Calculations on a substitutional iron impurity at the ruthenium site in Sc2RuAgC (scandium ruthenium silver carbide) in P4/mmm, No. 123 (1/6 substitution) with MACE-MPA-0 (machine-learned potential) yield a substitution energy of 0.11 eV.

Calculations on Cd substituting for Zn in Ca2Ag5Zn2 in P4/mmm (1 in 8) with r²SCAN+SOC (remark: doubtful: it includes the strain energy of another functional's geometry) yield a substitution energy of 0.16 eV.